Simulation summary

| Formula | Space group | Functional | Remark | Result |
|---|---|---|---|---|
| Na2SrUTe4 (sodium strontium uranium telluride) | I-4m2 | r²SCAN+rVV10 | - | d_NN(U–Te) 2.99 Å; d_NN(Na–Te) 3.19 Å; d_NN(Sr–Te) 3.20 Å |
| Fe4PtAl5 | P4/mmm | r2SCAN meta-GGA | - | Fe 3d orbital occupancy per atom 7.0; centroid of the occupied Fe 3d PDOS (E_F = 0) -2.21 eV; Pt 5d orbital occupancy per atom 9.1; centroid of the occupied Pt 5d PDOS (E_F = 0) -4.43 eV; Al 3p orbital occupancy per atom 2.4; centroid of the occupied Al 3p PDOS (E_F = 0) -4.31 eV |
| SrNiRhAs2 (strontium nickel rhodium arsenide) | I-4m2 | r2SCAN meta-GGA | - | Bader volume averaged over Sr sites 18.9 Å3; Bader volume averaged over Ni sites 13.6 Å3; Bader volume averaged over Rh sites 18.9 Å3; Bader volume averaged over As sites 22.7 Å3 |
| CaY5Te6 (calcium yttrium telluride) | C2/m | r²SCAN+rVV10 | - | mean atomic volume 29.2 A^3/atom |
| intermetallic Ca4AgAl | P4/mmm | r2SCAN meta-GGA | metallic, and in good metals electrons carry most of the heat | ratio of bulk modulus to shear modulus 1.65; speed of sound (longitudinal) 4.33 km/s; transverse sound velocity 2.51 km/s; v_m 2.78 km/s; T_D 263 K; amorphous limit of the lattice thermal conductivity 0.53 W/(m·K) |
| intermetallic MoNi3Pt3 | P63/m | r2SCAN meta-GGA | - | interband ε_2 averaged over 800–2500 nm 83 |
| Ba3HoRu2O9 | P63/mmc | r2SCAN meta-GGA | - | d_NN(Ru–O) 1.93 Å; d_NN(Ho–O) 2.20 Å; d_NN(Ba–O) 2.85 Å |
| SrFeCr2O8 | C2/m | r²SCAN+U | - | elastic tensor component C44 20.1 GPa; elastic tensor component C55 27.0 GPa; elastic tensor component C66 27.9 GPa; elastic tensor component C15 15.3 GPa; elastic tensor component C25 -11.8 GPa; elastic tensor component C35 1.0 GPa |